{"compound": "intergranular diffusion of Re along the Σ5 (310)[001] symmetrical tilt boundary in fcc Ir", "method": "DFT (r2SCAN)", "remark": "this method missed its lab check", "relative energy of substitutional Re, referenced to the most stable Re state there [eV]": 0.00, "energy of the Re–vacancy complex on Ir sites above the most stable Re configuration there [eV]": 1.43, "energy of interstitial or interstitialcy Re above the most favourable Re configuration there [eV]": 1.89}
{"compound": "α-cristobalite SiO2(101) with a single-silanol density of 4.9 × 10^14 cm⁻²", "system": "etch step (*O)3Si(OH) + HF(g) + NH3(g) → (*O)3SiF + H2O(g) + NH3(g) (HF replacing OH, with NH3 as the proton's relay), cell area 1.63 nm²", "method": "transition-state theory on ωB97M-V//r2SCAN+rVV10", "remark": "r2SCAN+rVV10 missed its lab check on barriers; a higher saddle may lie on the way; other bonds change too; the products lie above the transition state; the saddle covers only a later part of the step", "log10 of the rate coefficient in s⁻¹ for crossing the activation barrier from the adsorbed state, 25 °C": -2.8, "log10 of the rate coefficient in s⁻¹ for crossing the activation barrier from the adsorbed state, 250 °C": 4.4, "log10 of the rate coefficient in s⁻¹ for crossing the activation barrier from the adsorbed state, 600 °C": 8.3}
{"compound": "Co_4 on bare La2O3(0001) (hexagonal phase)", "system": "without surface reaction", "method": "DFT (PBEsol)", "remark": "the same calculation in r2SCAN+rVV10 missed its lab check", "relative energy of the upright or heaped isomer with respect to the flat-lying isomer [eV]": -0.25}
{"compound": "regular C–C bond in the near-interface region of SiO2-covered 4H-SiC polar surfaces (structural model 4)", "system": "1.1 Å into the 4H-SiC from interface 1, the Si face, (0001), of 4H-SiC against SiO2, at a site bonded to 1 C + 3 Si", "method": "hybrid DFT (HSE06)", "remark": "one site in one model; the defect moves or rebonds away from this site", "shortest distance across the site, C-C (charge state +2) [Å]": 1.53}
{"compound": "(0001) surface of LaF3", "system": "ligand transfer F* + BBr3 → Br* + BFBr2, which hands Br to a top La atom (originally bonded to 9 F), cell area 1.33 nm²", "method": "transition-state theory on r2SCAN+rVV10", "remark": "this method missed its lab check on barriers; a lower path may exist", "log10 of the rate coefficient in s⁻¹ for crossing the activation barrier from the adsorbed state, 150 °C": 5.1, "log10 of the rate coefficient in s⁻¹ for crossing the activation barrier from the adsorbed state, 250 °C": 6.6, "log10 of the rate coefficient in s⁻¹ for crossing the activation barrier from the adsorbed state, 350 °C": 7.6}
{"compound": "ordered Hf0.5Zr0.5O2", "space_group": "#7", "system": "complex formed by substitutional tungsten on the hafnium site and interstitial hydrogen, overall spin moment 1 μB when the defect charge is -2, 0 μB when it is -3, metastable arrangement when it is -2", "method": "HISS", "remark": "this method missed its lab check", "charge-state transition level (−2/−3) referenced to the VBM [eV]": 5.63, "charge-state transition level (−2/−3) under the CBM [eV]": 0.86}
{"compound": "HCOOH* → CHOH* + O* on Ru(10-15) with 1.2 chd per nm²", "system": "1.69 nm² cell, chd: 1,3-cyclohexadiene", "method": "optB88-vdW//rev-vdW-DF2", "remark": "the same calculation in rev-vdW-DF2 missed its lab check on clean surfaces' barriers; the clean surface was searched harder than the layer; the clean surface's cell may differ in width", "ΔEa,app (covered − clean), with gas-phase reference states [eV]": 0.06}
{"compound": "amorphous oxide of Ga and Zn in the atomic ratio 2:1", "system": "Ga atom (bonded to 5 O at 1.91 to 1.97 Å), no defects, quench #5", "method": "HSE06 on r2SCAN geometries", "remark": "such values missed their lab check; a learned potential made the glass", "C_Q (e²qQ/h) of ⁷¹Ga [MHz]": 14.0}
{"compound": "transition state in the aqueous cleavage of the Hf-N bond of HfF3-NH2 (a cluster model of the oxidised surface of a nitride of Hf) by acid hydrolysis with H3O⁺", "system": "3 further explicit waters, etchant at 1 mol/L, hydrolysis; at this point: Hf-N breaks and H transfer", "method": "ωB97M-V/SMD//B3LYP-D4", "Wiberg bond index of the Hf–N bond to the leaving group": 0.13, "IAO charge on the central Hf atom [e]": 1.86, "q_IAO(leaving N) [e]": -0.84}
{"compound": "diamond (carbon)", "system": "cobalt substitutional, μ_tot(q = -1) = 2 μB, μ_tot(q = -2) = 3 μB", "method": "HISS", "remark": "such barriers missed their lab check, and real ones can be far lower", "electron capture barrier Eb (classical, CCD, initial charge state q = -1) [eV]": 0.96, "Marcus barrier for electron capture in charge state -1 [eV]": 0.94}
{"compound": "Ni2Al3", "space_group": "#164", "system": "titanium diffusion via vacancies, replacing aluminum, with an aluminum-site vacancy as its partner", "method": "PBEsol on r2SCAN geometries", "remark": "the same calculation in r2SCAN missed its lab check; an upper bound", "Ea for diffusion at constant cv [eV]": 0.53}
{"compound": "the reaction Sc(N(CH3)2)3* → Sc(CH3NCH2)(N(CH3)2)2* + H* on Al/Sc-terminated Al3Sc(111) precovered with 15.3 Al per nm²", "system": "2.03 nm² cell", "method": "RPBE//rev-vdW-DF2", "remark": "the barrier may be far too high, as the path may not begin at the reactant's lowest pose; the surface itself rearranges; only an estimate, as no saddle converged", "apparent activation energy relative to the gas-phase reactant [eV]": -1.02, "ΔEa,app (covered − clean), with gas-phase reference states [eV]": -1.19}
{"compound": "oxygen vacancy in amorphous In–Sn–O (In:Sn = 1:1)", "system": "avg. over sites", "method": "HSE06 (relaxed in HSE06)", "remark": "a learned potential made the glass; probably too shallow; leaves out levels buried in the valence band, so may be too shallow; some of its traps are shallow in r2SCAN, and may ionise in a larger cell", "occupied Kohn-Sham defect level with respect to the conduction band edge, charge 0 [eV]": -1.10}
{"compound": "the reaction Rh(acac)(cod)* → Rh(acac)* + cod* on Rh(111) precovered with 4.5 C2H5 per nm²", "system": "1.57 nm² cell, acac: acetylacetonate, cod: 1,5-cyclooctadiene", "method": "r2SCAN+rVV10//rev-vdW-DF2", "remark": "the same calculation in rev-vdW-DF2 missed its lab check on clean surfaces' barriers; the clean surface's value is doubtful; the slab's lower magnetic state isn't used; it binds differently on the clean surface", "ΔEa,app (covered − clean), with gas-phase reference states [eV]": 3.34}
{"compound": "GeO2 on Ge(001)", "system": "O vacancy (charge 0; 2.6 Å into the amorphous GeO2 from the interface; nearest its centre are Ge at 1.5 Å, Ge at 1.6 Å and O at 2.5 Å) in a stack", "method": "PBEsol on HSE06 geometries", "remark": "atoms' shifts narrowly missed their lab check; one small model of the interface", "defect-induced ΔEB(Ge 2p) (initial state, one atom 3.7 Å from the defect center, lower of 2 distinct values there) [eV]": -0.01, "defect-induced ΔEB(Ge 2p) (initial state, one atom 3.7 Å from the defect center, higher of 2 distinct values there) [eV]": 0.15, "defect-induced initial-state Ge 2p CLS of a single atom at 4.0 Å from the centre of the defect [eV]": 0.04}
{"compound": "AlN(10-10) terminated by one OH per surface Al atom and one H per surface N atom", "system": "recoil ejection of H from the surface, outermost H atom with 1 H-O bond to the surface, recoil along the outward surface normal, 0.93 nm² cell, 0 K", "method": "PBEsol on r2SCAN geometries", "remark": "not checked against measurements", "frozen-geometry removal energy E_rem of neutral H [eV]": 5.81}